Relaxed structures from a DFT study of these cases:
- a 2-atom Sn cluster on TiN(111), with a full layer of F in the places of the next N
- a single Sn adatom on TiN(111), with a full layer of F in the places of the next N
- a 3-atom Sn cluster on TiN(111), with a full layer of F in the places of the next N
- a 4-atom Sn cluster on TiN(111), with a full layer of F in the places of the next N

They can include metastable forms and reference structures, such as a clean host or a free molecule. Learned potentials proposed many of the starting structures, and made any amorphous part.

A slab (F12N36O12Sn4Ti48), relaxed in RPBE with the first 48 atoms held:
112
Lattice="10.3475 0 0 -5.1737 8.9612 0 0 0 27.9" pbc="T T F"
O 1.725 0 2
O 6.898 0 2
O -0.862 1.494 2
O 4.311 1.494 2
O 1.725 2.987 2
O 6.898 2.987 2
O -0.862 4.481 2
O 4.311 4.481 2
O -3.449 5.974 2
O 1.725 5.974 2
O -0.862 7.468 2
O 4.311 7.468 2
Ti 3.449 0 2.95
Ti 8.623 0 2.95
Ti 0.862 1.494 2.95
Ti 6.036 1.494 2.95
Ti -1.725 2.987 2.95
Ti 3.449 2.987 2.95
Ti 0.862 4.481 2.95
Ti 6.036 4.481 2.95
Ti -1.725 5.974 2.95
Ti 3.449 5.974 2.95
Ti -4.312 7.468 2.95
Ti 0.862 7.468 2.95
N 0 0 4.17
N 5.174 0 4.17
N 2.587 1.494 4.17
N 7.761 1.494 4.17
N 0 2.987 4.17
N 5.174 2.987 4.17
N -2.587 4.481 4.17
N 2.587 4.481 4.17
N 0 5.974 4.17
N 5.174 5.974 4.17
N -2.587 7.468 4.17
N 2.587 7.468 4.17
Ti 1.725 0 5.389
Ti 6.898 0 5.389
Ti -0.862 1.494 5.389
Ti 4.311 1.494 5.389
Ti 1.725 2.987 5.389
Ti 6.898 2.987 5.389
Ti -0.862 4.481 5.389
Ti 4.311 4.481 5.389
Ti -3.449 5.974 5.389
Ti 1.725 5.974 5.389
Ti -0.862 7.468 5.389
Ti 4.311 7.468 5.389
N 3.451 0.001 6.656
N 8.622 0 6.663
N 0.861 1.496 6.657
N 6.035 1.492 6.659
N -1.724 2.988 6.657
N 3.448 2.987 6.662
N 0.861 4.479 6.659
N 6.035 4.482 6.657
N -1.725 5.974 6.663
N 3.45 5.975 6.657
N 0.862 7.47 6.657
N 6.035 7.467 6.659
Ti 0.005 0.003 7.923
Ti 2.583 1.488 7.921
Ti 7.759 1.5 7.921
Ti -0.003 2.986 7.926
Ti 5.179 2.99 7.923
Ti 2.585 4.489 7.923
Ti 7.757 4.474 7.924
Ti 0.005 5.977 7.92
Ti 5.171 5.973 7.922
Ti -2.588 7.475 7.923
Ti 2.583 7.462 7.925
Ti -0.002 8.96 7.926
N 1.725 0.002 9.132
N 6.897 2.987 9.132
N 1.724 5.976 9.135
N -0.861 1.5 9.162
N 4.314 1.489 9.168
N 1.718 2.988 9.167
N -0.863 4.475 9.167
N 4.314 4.486 9.161
N 6.894 5.975 9.166
N -0.86 7.473 9.162
N 4.311 7.465 9.168
N 1.718 8.958 9.17
Ti 8.625 0.009 10.267
Ti 0.871 1.469 10.266
Ti 6.052 1.518 10.27
Ti 3.451 2.993 10.263
Ti 8.592 2.981 10.271
Ti 0.872 4.509 10.268
Ti 6.046 4.458 10.267
Ti -1.719 5.978 10.266
Ti 3.425 5.968 10.268
Ti 0.866 7.44 10.272
Ti -4.299 7.494 10.264
Ti -1.751 8.958 10.268
F 5.172 0 11.547
F -0.002 2.987 11.542
F 5.174 5.976 11.542
F 10.343 0.001 11.582
F 2.588 1.502 11.574
F 7.76 1.487 11.597
F 5.165 2.989 11.581
F -2.584 4.49 11.578
F 2.586 4.472 11.581
F -0.009 5.97 11.595
F -2.587 7.461 11.578
F 2.592 7.473 11.575
Sn 7.728 1.354 16.146
Sn 5.164 0.04 16.211
Sn 0.039 6.118 16.214
Sn 2.593 7.439 16.221

A slab (F12N36O12Sn4Ti48), relaxed in PBEsol with the first 48 atoms held:
112
Lattice="10.3475 0 0 -5.1737 8.9612 0 0 0 27.9" pbc="T T F"
O 1.725 0 2
O 6.898 0 2
O -0.862 1.494 2
O 4.311 1.494 2
O 1.725 2.987 2
O 6.898 2.987 2
O -0.862 4.481 2
O 4.311 4.481 2
O -3.449 5.974 2
O 1.725 5.974 2
O -0.862 7.468 2
O 4.311 7.468 2
Ti 3.449 0 2.95
Ti 8.623 0 2.95
Ti 0.862 1.494 2.95
Ti 6.036 1.494 2.95
Ti -1.725 2.987 2.95
Ti 3.449 2.987 2.95
Ti 0.862 4.481 2.95
Ti 6.036 4.481 2.95
Ti -1.725 5.974 2.95
Ti 3.449 5.974 2.95
Ti -4.312 7.468 2.95
Ti 0.862 7.468 2.95
N 0 0 4.17
N 5.174 0 4.17
N 2.587 1.494 4.17
N 7.761 1.494 4.17
N 0 2.987 4.17
N 5.174 2.987 4.17
N -2.587 4.481 4.17
N 2.587 4.481 4.17
N 0 5.974 4.17
N 5.174 5.974 4.17
N -2.587 7.468 4.17
N 2.587 7.468 4.17
Ti 1.725 0 5.389
Ti 6.898 0 5.389
Ti -0.862 1.494 5.389
Ti 4.311 1.494 5.389
Ti 1.725 2.987 5.389
Ti 6.898 2.987 5.389
Ti -0.862 4.481 5.389
Ti 4.311 4.481 5.389
Ti -3.449 5.974 5.389
Ti 1.725 5.974 5.389
Ti -0.862 7.468 5.389
Ti 4.311 7.468 5.389
N 3.451 0 6.611
N 8.623 -0.001 6.615
N 0.862 1.495 6.611
N 6.035 1.492 6.613
N -1.724 2.987 6.611
N 3.449 2.987 6.615
N 0.862 4.479 6.613
N 6.036 4.482 6.611
N -1.725 5.974 6.615
N 3.45 5.975 6.611
N 0.862 7.469 6.612
N 6.036 7.466 6.613
Ti 2.585 1.488 7.848
Ti 7.76 1.498 7.849
Ti -0.002 2.985 7.85
Ti 0.005 5.976 7.849
Ti 5.173 5.973 7.848
Ti 0.005 0.002 7.85
Ti 5.179 2.989 7.851
Ti 2.586 4.486 7.85
Ti 7.758 4.474 7.85
Ti -2.587 7.473 7.851
Ti 2.584 7.463 7.851
Ti -0.001 8.959 7.851
N 1.724 0 9.034
N 6.9 2.988 9.036
N 1.727 5.975 9.036
N -0.86 1.498 9.052
N 4.313 1.489 9.058
N 1.721 2.986 9.058
N -0.861 4.477 9.056
N 4.314 4.483 9.051
N 6.895 5.973 9.058
N -0.86 7.472 9.054
N 4.312 7.464 9.057
N 1.721 8.96 9.061
Ti 8.629 0.005 10.124
Ti 0.868 1.475 10.127
Ti 6.045 1.514 10.126
Ti 3.453 2.99 10.125
Ti 8.607 2.984 10.126
Ti 0.872 4.498 10.125
Ti 6.04 4.463 10.127
Ti -1.721 5.978 10.124
Ti 3.435 5.967 10.126
Ti 0.866 7.447 10.127
Ti -4.303 7.485 10.127
Ti -1.746 8.958 10.127
F 5.17 0.003 11.355
F 10.343 0 11.389
F 2.588 1.498 11.379
F 7.765 1.491 11.399
F 0.001 2.988 11.357
F 5.171 2.986 11.388
F -2.584 4.485 11.379
F 2.587 4.475 11.385
F -0.005 5.97 11.401
F 5.176 5.974 11.357
F -2.586 7.461 11.387
F 2.594 7.469 11.379
Sn 4.988 0.312 14.789
Sn 7.582 1.435 14.8
Sn -0.349 6.451 14.805
Sn 2.244 7.575 14.842

A slab (F12N36O12Sn4Ti48), relaxed in RPBE with the first 48 atoms held:
112
Lattice="10.3475 0 0 -5.1737 8.9612 0 0 0 27.9" pbc="T T F"
O 1.725 0 2
O 6.898 0 2
O -0.862 1.494 2
O 4.311 1.494 2
O 1.725 2.987 2
O 6.898 2.987 2
O -0.862 4.481 2
O 4.311 4.481 2
O -3.449 5.974 2
O 1.725 5.974 2
O -0.862 7.468 2
O 4.311 7.468 2
Ti 3.449 0 2.95
Ti 8.623 0 2.95
Ti 0.862 1.494 2.95
Ti 6.036 1.494 2.95
Ti -1.725 2.987 2.95
Ti 3.449 2.987 2.95
Ti 0.862 4.481 2.95
Ti 6.036 4.481 2.95
Ti -1.725 5.974 2.95
Ti 3.449 5.974 2.95
Ti -4.312 7.468 2.95
Ti 0.862 7.468 2.95
N 0 0 4.17
N 5.174 0 4.17
N 2.587 1.494 4.17
N 7.761 1.494 4.17
N 0 2.987 4.17
N 5.174 2.987 4.17
N -2.587 4.481 4.17
N 2.587 4.481 4.17
N 0 5.974 4.17
N 5.174 5.974 4.17
N -2.587 7.468 4.17
N 2.587 7.468 4.17
Ti 1.725 0 5.389
Ti 6.898 0 5.389
Ti -0.862 1.494 5.389
Ti 4.311 1.494 5.389
Ti 1.725 2.987 5.389
Ti 6.898 2.987 5.389
Ti -0.862 4.481 5.389
Ti 4.311 4.481 5.389
Ti -3.449 5.974 5.389
Ti 1.725 5.974 5.389
Ti -0.862 7.468 5.389
Ti 4.311 7.468 5.389
N 3.45 0 6.661
N 8.624 0 6.66
N 0.862 1.494 6.657
N 6.035 1.494 6.659
N -1.724 2.988 6.661
N 3.45 2.987 6.66
N 0.862 4.481 6.659
N 6.036 4.481 6.658
N -1.724 5.974 6.66
N 3.45 5.975 6.661
N -4.312 7.468 6.659
N 0.862 7.468 6.658
Ti 0.002 0.002 7.925
Ti 2.583 1.495 7.924
Ti 7.759 1.493 7.924
Ti 0.004 2.986 7.924
Ti 5.176 2.989 7.925
Ti 2.585 4.48 7.924
Ti 7.757 4.482 7.925
Ti 0.002 5.976 7.924
Ti 5.177 5.973 7.924
Ti -2.589 7.467 7.924
Ti 2.584 7.469 7.924
Ti 0.003 8.959 7.925
N 1.722 0.001 9.156
N 6.897 -0.001 9.15
N -0.86 1.493 9.162
N 4.313 1.495 9.168
N 1.723 2.986 9.15
N 6.896 2.988 9.157
N -0.861 4.482 9.168
N 4.314 4.48 9.162
N 1.722 5.975 9.156
N 6.897 5.973 9.151
N -0.86 7.467 9.162
N 4.313 7.469 9.168
Ti 8.61 0.005 10.269
Ti 0.87 1.498 10.269
Ti 6.05 1.489 10.269
Ti 3.436 2.992 10.269
Ti 8.616 2.982 10.269
Ti 0.875 4.476 10.269
Ti 6.043 4.485 10.269
Ti -1.736 5.98 10.268
Ti 3.442 5.969 10.268
Ti -4.298 7.464 10.269
Ti 0.87 7.472 10.269
Ti -1.732 8.956 10.269
F 5.171 0 11.57
F 10.346 0 11.561
F 2.59 1.493 11.578
F 7.764 1.494 11.586
F -0.002 2.989 11.571
F 5.171 2.986 11.56
F -2.582 4.48 11.576
F 2.588 4.482 11.588
F -0.001 5.973 11.563
F 5.171 5.976 11.57
F -2.584 7.469 11.588
F 2.59 7.466 11.578
Sn 6.456 3.608 15.636
Sn 6.175 6.477 15.741
Sn 6.706 2.25 18.166
Sn 6.432 5.118 18.271

A slab (F12N36O12Sn4Ti48), relaxed in PBEsol with the first 48 atoms held:
112
Lattice="10.3475 0 0 -5.1737 8.9612 0 0 0 27.9" pbc="T T F"
O 1.725 0 2
O 6.898 0 2
O -0.862 1.494 2
O 4.311 1.494 2
O 1.725 2.987 2
O 6.898 2.987 2
O -0.862 4.481 2
O 4.311 4.481 2
O -3.449 5.974 2
O 1.725 5.974 2
O -0.862 7.468 2
O 4.311 7.468 2
Ti 3.449 0 2.95
Ti 8.623 0 2.95
Ti 0.862 1.494 2.95
Ti 6.036 1.494 2.95
Ti -1.725 2.987 2.95
Ti 3.449 2.987 2.95
Ti 0.862 4.481 2.95
Ti 6.036 4.481 2.95
Ti -1.725 5.974 2.95
Ti 3.449 5.974 2.95
Ti -4.312 7.468 2.95
Ti 0.862 7.468 2.95
N 0 0 4.17
N 5.174 0 4.17
N 2.587 1.494 4.17
N 7.761 1.494 4.17
N 0 2.987 4.17
N 5.174 2.987 4.17
N -2.587 4.481 4.17
N 2.587 4.481 4.17
N 0 5.974 4.17
N 5.174 5.974 4.17
N -2.587 7.468 4.17
N 2.587 7.468 4.17
Ti 1.725 0 5.389
Ti 6.898 0 5.389
Ti -0.862 1.494 5.389
Ti 4.311 1.494 5.389
Ti 1.725 2.987 5.389
Ti 6.898 2.987 5.389
Ti -0.862 4.481 5.389
Ti 4.311 4.481 5.389
Ti -3.449 5.974 5.389
Ti 1.725 5.974 5.389
Ti -0.862 7.468 5.389
Ti 4.311 7.468 5.389
N 3.45 0 6.614
N 8.624 0 6.613
N 0.862 1.493 6.611
N 6.035 1.494 6.612
N -1.724 2.988 6.614
N 3.45 2.987 6.613
N 0.862 4.481 6.612
N 6.036 4.481 6.611
N -1.724 5.974 6.613
N 3.45 5.975 6.614
N -4.312 7.468 6.612
N 0.862 7.468 6.611
Ti 0.002 0.001 7.849
Ti 2.583 1.494 7.849
Ti 7.759 1.493 7.849
Ti 0.004 2.986 7.848
Ti 5.176 2.989 7.849
Ti 2.585 4.48 7.849
Ti 0.003 5.976 7.848
Ti 5.178 5.973 7.849
Ti -2.589 7.467 7.849
Ti 2.584 7.469 7.849
Ti 0.003 8.96 7.849
Ti 7.757 4.482 7.85
N 1.722 0.001 9.048
N 6.897 -0.001 9.043
N 1.722 2.986 9.042
N 6.896 2.988 9.049
N 1.722 5.975 9.047
N 6.897 5.973 9.045
N -0.859 1.492 9.052
N 4.313 1.495 9.058
N -0.861 4.481 9.057
N 4.314 4.48 9.053
N -0.859 7.469 9.051
N 4.314 7.468 9.058
Ti 8.611 0.005 10.125
Ti 0.87 1.498 10.125
Ti 6.049 1.489 10.126
Ti 3.435 2.991 10.123
Ti 8.617 2.981 10.124
Ti 0.874 4.476 10.124
Ti 6.042 4.484 10.127
Ti -1.733 5.981 10.122
Ti 3.441 5.969 10.123
Ti -4.299 7.465 10.127
Ti 0.869 7.472 10.125
Ti -1.731 8.957 10.124
F 5.171 0 11.375
F 10.345 0.001 11.368
F 2.59 1.493 11.382
F 7.765 1.492 11.389
F -0.002 2.989 11.375
F 5.163 2.982 11.366
F -2.571 4.485 11.378
F 2.588 4.482 11.39
F -0.001 5.974 11.369
F 5.164 5.975 11.379
F -2.579 7.468 11.392
F 2.59 7.466 11.382
Sn 6.515 3.594 14.738
Sn 6.271 6.409 14.788
Sn 6.722 2.3 17.24
Sn 6.471 5.109 17.29
